cyclo[C(CHCH2)CHCHCHCH](ads) + O(ads) → cyclo[C(CHCH)CHCHCHCH](ads) + OH(ads) on Ru(0001) | RPBE//rev-vdW-DF2 (remark: not checked against measurements) | ΔE of reaction with adsorbates at infinite separation 0.58 eV
the reaction MoO2Br2* → MoOBr2* + O* on Mo(110) precovered with 8.0 O per nm², 1.12 nm² cell | RPBE//rev-vdW-DF2 (remark: this method puts whole depositions too far uphill; the layer rearranges into a higher form than its reference, and a lower one may exist; it may split as it lands) | ΔE of reaction with adsorbates at infinite separation -0.19 eV